Simulation summary

Formula & Case & Method & Remark & Result \\
\hline
amorphous InGaZnO4 of low density (5.53 g/cm³) & In atom (with a share of the trapped electrons; neighbours O at 2.08, 2.16, 2.38 and 2.40 Å; nearest metal Ga at 2.76 Å; 1.81 Å from the defect) at an O vacancy (charge 0; the missing O was bonded to 2 In and 2 Ga; nearest metals Ga at 1.7 Å, In at 1.8 Å, In at 2.4 Å, Ga at 2.5 Å and In at 3.3 Å) & HSE06 ΔSCF on r2SCAN geometries & not checked against measurements; a learned potential made the glass & In 3d core-level shift (CLS) from the mean In binding energy in the pristine film -0.38 eV \\
aqueous HO$_{2}$⁻ etch step that breaks the Si-O bond of the SiO$_{2}$ model cluster Si(OSiH$_{3}$)(OH)$_{2}$-OSiH$_{3}$ but not the etchant's O-O bond & plus 3 explicit H2O, etchant conc. 1 M, proceeding associatively & ωB97M-V/C-PCM//B3LYP-D4 & this method missed its lab check & maximum Gibbs energy rise from the reactants or any minimum to a later transition state at 25 °C 60.1 kJ/mol; decadic logarithm of the Eyring–Polanyi rate per bond in s⁻¹ at 25 °C with etchant at 1 mol dm⁻³ 2.3 \\